Calculated properties

Ta2Pd3Pt4 intermetallic (space group C2/m, no. 12) by r2SCAN meta-GGA → colour CIELAB (L*) 79, colour CIELAB (a*) 0.00, colour CIELAB (b*) 1, colour CIELAB (C*) 1
As2NaO8Ta (space group C2/m, no. 12) by r2SCAN meta-GGA → nearest neighbours (As–O) 1.62 Å, nearest neighbours (Ta–O) 1.94 Å, nearest neighbours (Na–O) 2.38 Å
BaIrGa3 intermetallic (space group Imma, no. 74) by r2SCAN meta-GGA → mean Bader basin volume (Ba) 27.1 Å³, mean Bader basin volume (Ir) 26.2 Å³, mean Bader basin volume (Ga) 19.2 Å³
C9H15NO7S (space group P1, no. 1) by r2SCAN+rVV10 → elastic constant (C44) 12.6 GPa, elastic constant (C55) 6.4 GPa, elastic constant (C66) 5.8 GPa, elastic constant (C14) -2.4 GPa, elastic constant (C15) -2.2 GPa, elastic constant (C16) -1.7 GPa
Hf2Au8Al (space group Immm) by r2SCAN meta-GGA → colour CIELAB (L*) 80, colour CIELAB (a*) -3, colour CIELAB (b*) 3, colour CIELAB (C*) 4
Zr2Ga2Al intermetallic (space group Fdd2, no. 43) by r2SCAN meta-GGA → colour CIELAB (L*) 76, colour CIELAB (a*) 1, colour CIELAB (b*) 4, colour CIELAB (C*) 4
Cl3Cu3H6O6Y (space group P-3m1, no. 164) by r2SCAN+U → field gradient Vzz (O) 9.18 ×10²¹ V/m², field gradient's asymmetry (O) 0.79, quadrupole coupling size (O) 5.68 MHz, highest NQR line (O) 1.56 MHz, field gradient Vzz (H) 3.83 ×10²¹ V/m², field gradient's asymmetry (H) 0.04
potassium lithium neptunium telluride KLiNpTe3 (space group P21/m, no. 11) by r2SCAN+rVV10 → largest spin moment within a sphere 3.26 μB
rubidium actinium bismuth sulfide Rb4Ac3BiS8 (space group R-3m, no. 166) by HSE06 hybrid DFT → calculated band gap with spin-orbit coupling 2.89 eV
C10H10Cl2HgN6O2 (space group P-1) by r2SCAN+rVV10 → bulk over shear modulus 2.29, longitudinal sound speed 3.12 km/s, transverse sound speed 1.64 km/s, mean sound speed 1.83 km/s, Debye temperature 248 K, minimum lattice thermal conductivity 0.73 W/(m K)
rubidium indium molybdenum oxide RbInMo2O8 (space group Pnma, no. 62) by r2SCAN meta-GGA → quadrupole coupling size (In) 24.3 MHz, highest NQR line (In) 3.77 MHz
lead manganese bromide Pb2MnBr6 (space group C2/m, no. 12) by HSE06 hybrid DFT → calculated least direct gap 3.74 eV, calculated band gap with spin-orbit coupling 3.14 eV
Zr6Rh7Ga16 intermetallic (space group Fm-3m, no. 225) by r2SCAN meta-GGA → formation energy -0.71 eV/atom
O2SbU2 (space group I4/mmm, no. 139) by r2SCAN meta-GGA → mean Bader basin volume (U) 19.8 Å³, mean Bader basin volume (Sb) 34.7 Å³, mean Bader basin volume (O) 11.7 Å³
LaNiCuGa5 (space group Imm2) by r2SCAN meta-GGA → quadrupole coupling size (Ni) 2.69 MHz, highest NQR line (Ni) 1.37 MHz, field gradient Vzz (Cu) 1.11 ×10²¹ V/m², field gradient's asymmetry (Cu) 0.38, quadrupole coupling size (Cu) 5.93 MHz, highest NQR line (Cu) 3.04 MHz
Rb3Ce3CrSe8 (space group R-3m) by r2SCAN+rVV10 → magnetisation 0.12 T, spin polarisation at Fermi level 100 %
FePt2 (space group P-62m) by r2SCAN meta-GGA → interband ε2 (3 eV) 24, interband ε2 (5 eV) 6.5
ClOV (space group Pmmn, no. 59) by r2SCAN+U+rVV10 → gap slope with pressure -12.0 meV/GPa, calculated gap slope with log volume 0.38 eV, calculated least direct gap slope with log volume 0.33 eV, log moment slope with log volume 0.05, hydrostatic bulk modulus 31.4 GPa
C12H9Br2O4P (space group Pc, no. 7) by HSE06 hybrid DFT → calculated least direct gap 5.04 eV, calculated band gap with spin-orbit coupling 4.98 eV
Ba2AgTl3 intermetallic (space group Cm, no. 8) by r2SCAN meta-GGA → unscreened plasma energy of free electrons 2.43 eV, least unscreened plasma energy over polarisations 1.99 eV, lowest plasmon 9.14 eV, plasmonic quality −ε1/ε2 at 633 nm 0.14, sunlight absorbed by an opaque piece 43 %, daylight through a 10 nm film 25 %
CsHIF7 (space group P-1) by r2SCAN meta-GGA → bulk over shear modulus 2.44, longitudinal sound speed 2.32 km/s, transverse sound speed 1.19 km/s, mean sound speed 1.34 km/s, Debye temperature 156 K, minimum lattice thermal conductivity 0.40 W/(m K)
palladium silver silicide Pd2AgSi4 (space group R-3m, no. 166) by r2SCAN meta-GGA → width of hyperbolic range 0.00 eV, mean interband ε2 from 800 to 2500 nm 24
AgBrI2Rb4 (space group P2/m, no. 10) by HSE06 hybrid DFT → calculated least direct gap 2.54 eV, calculated band gap with spin-orbit coupling 2.54 eV, calculated least direct gap with spin-orbit coupling 2.54 eV
PdPt4Ag4 intermetallic (space group I4/mmm, no. 139) by r2SCAN meta-GGA → reflectance (450 nm) 57 %, reflectance (550 nm) 61 %, reflectance (633 nm) 64 %, reflectance (650 nm) 64 %